Calculations on a nearest-neighbor Be_Si–As_Si pair in 4H-silicon carbide (P6₃mc) (4H polytype, charge 0, spin 1/2, on the hexagonal site of Si and the quasi-cubic site of Si, about C1 symmetry, nucleus: Si with 4 C at 1.86 to 1.90 Å, 1.86 Å from the atom with the most spin, the highest in isotropic coupling's size of 3 such) with PBEsol on HSE06 geometries (remark: the isotropic part lacks core polarization) yield an isotropic ²⁹Si hyperfine parameter A_iso of 18.4 MHz and a ²⁹Si dipolar hyperfine coupling T (A∥ = a_iso + 2T) of -0.96 MHz.
With r2SCAN on HSE06 geometries, we obtain for a nearest-neighbor Coᵢ–Zn_Si pair in silicon-I (charge -1, spin 1, about C3v symmetry, nucleus: Si with 4 Si at 2.35 to 2.36 Å, 4.6 Å from the atom with the most spin, mean of 3 alike) (remark: the isotropic part lacks core polarization) an isotropic ²⁹Si hyperfine parameter A_iso of -4.55 MHz and a ²⁹Si dipolar hyperfine coupling T (A∥ = a_iso + 2T) of -0.61 MHz.